Simulation summary

## Mg2Co2Ge (space group P4/mbm)
r2SCAN meta-GGA results
remark: doubtful
net magnetization: 0.19 μ_B/atom

## nickel silicide (Ni₅Si) (space group Cmmm, No. 65), AFM stacking of FM (100) layers
TASK results
net magnetization: 0.00 μ_B/atom

## TaFe4Hg (space group F-43m), on the lattice of TaFe4Zn
SOGGA11 results
net magnetization: 0.98 μ_B/atom

## CoNi₅ intermetallic (space group C2/m, No. 12), (001) biaxial strain, ε = +1%
GGA-PBEsol results
net magnetization: 0.80 μ_B/atom

## TiNb3CrN5 (space group Imm2)
GGA-PBEsol results
net magnetization: 0.14 μ_B/atom

## Fe2MnNi4 (space group Imm2)
HISS results
net magnetization: 1.79 μ_B/atom

## manganese germanide (Mn₃Ge) (space group Pm-3m, No. 221), [001], [110] shear strain component = +3%
mBEEF results
net magnetization: 1.77 μ_B/atom
lab value: unstrained Mn3Ge (D0_22, I4/mmm): saturation moment per atom = 0.23 μB (298 K, composition Mn3.4Ge)

## Mg₂GdAu intermetallic (space group I4/mmm, No. 139)
PBEsol+SOC results
net magnetization: 0.00 μ_B/atom

## A-gadolinium sesquioxide, (11-20) biaxial strain, ε = +0.8%
HSE06 hybrid DFT results
net magnetization: 2.80 μ_B/atom

## WCrSi₄C₆ (space group P3m1, No. 156), (0001) biaxial strain, ε = +0.8%
HSE06 hybrid DFT results
net magnetization: 0.18 μ_B/atom

## MoMnFeZn intermetallic (space group F-43m, No. 216)
rVV10 results
net magnetization: 0.22 μ_B/atom

## CrPd₄Au₃ intermetallic (space group I4/mmm, No. 139)
DFT-LDA results
net magnetization: 0.41 μ_B/atom

## cadmium chromium fluoride (CdCrF₆) (space group R-3, No. 148), with the lattice vectors of CdMoF₆
r2SCAN meta-GGA results
net magnetization: 0.25 μ_B/atom

## vanadium(IV) fluoride (space group P2₁/c, No. 14), FM ordering
TPSSh results
net magnetization: 0.20 μ_B/atom

## LaMnO3 (space group Pnma)
LAK results
net magnetization: 0.80 μ_B/atom

## W₂TiS₂Se₂Te₂ (space group P3m1, No. 156)
HLE17 results
net magnetization: 0.16 μ_B/atom